Simulation summary

According to r2SCAN meta-GGA, gold on the nickel site (site 1 of 3) in Ni3Cu (Pmm2) (site fraction 1/24) has a density of electronic states g(E) within roughly 0.4 eV on either side of the Fermi level of 1.060 states/eV per atom, a spin polarization near the Fermi level of -69.17 %, a total magnetization of the cell of 14.63 Bohr magnetons and a largest atomic spin magnetic moment of 0.755 Bohr magnetons.

According to r2SCAN+rVV10, a neutral missing oxygen atom (site 2 of 3) in CuB2SnO6 (P-1) (30-site supercell) has a calculated largest energy gap near the Fermi level of 0.868 eV and a calculated HOMO-LUMO energy gap ΔEHL of 0.000 eV.

According to r2SCAN meta-GGA, nitrogen on the oxygen site (next to 1 Nb) in ZrNbO4F (P222_1) (site fraction 1/16) has a lattice parameter a of 4.151 Å, a b-axis length of 6.211 Å, a cell length c of 7.275 Å, an average distance from the dopant atom to the nearest neighboring atom of 1.878 Å and a change in average atomic volume of 0.501 %.

According to mBEEF, the (001) surface plane of Ag6Al (C2/m) (18.8-Å-thick slab) has an electron work function of 4.06 eV.

According to rMS-RPBEl, ZrTaMo2S8 (P-6m2) has a density of electronic states g(E) within roughly 0.4 eV on either side of the Fermi level of 0.284 states/eV per atom.

According to vdW-DF2, MgAuZn2 (I4/mmm) (remark: doubtful: it includes the strain energy of another functional's geometry) has a heat of formation of -0.18 eV atom⁻¹.

According to r2SCANh, ordered Ba3Hf1.5Zr0.5O7 (Amm2) (remark: doubtful: it includes the strain energy of another functional's geometry) has an enthalpy of mixing ΔH_mix from the I4/mmm end members Ba3Hf2O7 and Ba3Zr2O7 of 0.171 meV per atom.

According to MACE-MPA-0+D3(BJ) (machine-learned potential), ordered In0.5Ga0.5AlO3 (C2/c) has an average volume per atom of 11.8 Å3/atom.